| Compound | Symmetry | System | Theory | Remark | Result |
|---|---|---|---|---|---|
| Q³ α-cristobalite SiO2(101) surface (4.9 SiOH nm⁻²) | - | band of the O-H stretch of OH bonded to Si and Zr (one mode per cell) at the reacting site before the step Zr-O-H* + Hf(NMe2)4 → Zr-O-Hf(NMe2)3* + HNMe2 (earlier: ZrCl4 binds at O-H and loses Cl as HCl, then H2O replaces the grafted group's Cl with OH, releasing HCl (three times)), 1.6 nm² cell | r2SCAN+rVV10 | - | average length of the bonds undergoing the stretching vibration 0.969 Å; axial component of the bond's Cartesian interatomic force constant 46.5 eV/Å² |
| Y-substituted polar orthorhombic Hf0.25Zr0.75O2 with Y on 12.5% of cation sites and 3.12% of the O sites vacant to compensate it | - | stress-free, one quasi-random Zr21Hf7Y4O62 cell, uniform polarization reversal with the polar and spacer layers swapping roles | r2SCAN+rVV10 | this method missed its lab check; a more distorted form of the stress-free polar phase is lower; real films switch at far lower fields | forward-switching intrinsic E_c, from the steepest gradient of the energy–polarization path 6.9 MV/cm; backward intrinsic coercive field (maximum-slope estimate from the switching path) 4.0 MV/cm |
| amorphous Ga-Zn-O with Ga:Zn = 5:1 | - | H atom (neighbours Ga at 1.56 Å (which has 3 O); nearest O at 2.53 and 2.61 Å) at an O vacancy holding one H (charge +1; as H on metal; the missing O was bonded to 2 Ga and 1 Zn; nearest metals Ga at 1.8 Å, Ga at 2.2 Å, Zn at 2.4 Å, Ga at 2.9 Å and Ga at 3.1 Å) | HSE06 on r2SCAN geometries | such values missed their lab check, which had only other elements; a learned potential made the glass | ²H quadrupole coupling constant C_Q 0.087 MHz; quadrupolar asymmetry parameter η_Q 0.03 |
| F-doped 2H-MoTe2 (P63/mmc) with 1% of Te sites substituted (2.6×10²⁰ cm⁻³) | - | bulk layered crystal, periodic array of neutral dopants, at the undoped r2SCAN+rVV10 lattice, site symmetry m, no spin-orbit coupling | TASK on r2SCAN+rVV10 geometries | not checked against measurements; another form is close in energy, and other methods may prefer it; other states lie between the host-like edges | calculated bandgap shift upon doping, measured between the host-like band edges 0.002 eV |
| Mo_Zn-doped Zn2SnO4 (P4122) at 12.5% site fraction, 3.1×10²¹ Mo/cm³ | - | periodic array of neutral dopants, site beside 6 O, at the undoped r2SCAN lattice, no spin-orbit coupling | TASK on r2SCAN geometries | not checked against measurements; the Fermi level is uncertain | E_F − E_CBM 1.678 eV |
| Ir(111), with a quarter layer of O in fcc hollows (2×2) | - | surface Ir atom (bonded to 9 Ir, and to O of the adsorbate; 1.2 Å below the adsorbate-free surface's top heavy atom) beside intact adsorbed MoOCl4, coverage 0.98 per nm² | PBEsol ΔSCF on r2SCAN+rVV10 geometries | its lab check passed, but had no case like this; at best metastable, as a reacted form is lower | binding energy of the Ir 4f7/2 photoemission line (zero at the Fermi level, calibrated using one measured line) 60.47 eV; iridium 4f7/2 core-electron binding energy shift (ΔCEBE) from the same level in the substrate -0.33 eV |
| Ta | Im-3m | Pd on Ta's site | DFT (r2SCAN) | - | Pd Bader charge -1.33 e; Pd magnetic moment 0 Bohr magnetons; trace of the relaxation volume tensor -4.2 Å^3; d_min(Pd-Ta) 2.87 Å |
| V_N + F near the Al2O3/GaN(0001) interface | - | 4.1 Å into the GaN from interface 1, the Ga face, (0001), of GaN against Al2O3 | TASK | one site in one model; a metastable level in HSE06; the same calculation in HSE06 missed its lab check | energy of the +2/+1 transition level relative to the valence-band edge of GaN 2.57 eV; energy of the +1/0 transition level relative to the valence-band edge of GaN 2.10 eV |
| single Hf adatom on the Al(111) surface | - | - | r2SCAN+rVV10 | this method missed its lab check on metal adatoms | E_ads (vs. isolated atom, negative = bound) -4.074 eV |
| amorphous In-Ga-Zn oxide (In:Ga:Zn = 10:1:1) | - | Zn atom (bonded to 4 O; 3.25 Å from the defect) at interstitial H (charge +1; as a hydroxyl; nearest metals Ga at 2.4 Å, In at 2.6 Å, In at 2.8 Å, In at 2.9 Å and Zn at 3.2 Å) | HSE06 on r2SCAN geometries | such values missed their lab check; a learned potential made the glass; includes a lasting rearrangement of the glass | ⁶⁷Zn quadrupole coupling constant (C_Q) 17.8 MHz |
| Ag diffusion in bulk hcp Ru | - | - | DFT (PBEsol) | the same calculation in r2SCAN missed its lab check | substitutional silver energy relative to the most stable silver state there 0.00 eV; substitutional silver–ruthenium vacancy pair energy relative to the most stable silver state there 2.66 eV |
| a-Si3N4 (4.3 F nm⁻², 4.3 NH nm⁻²) | - | etch step (*N)2SiF2 + H(g) → (*N)SiF2• + *NH (H• breaking the Si-N back bond, from the N side; once the site has reacted with 1 HF), at a site with one Si that starts bonded to F at 1.58, F at 1.58, N at 1.72 and N at 1.74 Å, whose 1.74 Å bond breaks, 1.16 nm² cell | HSE06-D3(BJ)//r2SCAN+rVV10 | not checked against measurements; its edge-sharing tetrahedra may be unusually reactive; one patch of a glass that a learned potential made; one site of one small amorphous model; the surface is metastable, as it has a lower form | product energy minus the sum of the isolated reactant energies -0.37 eV |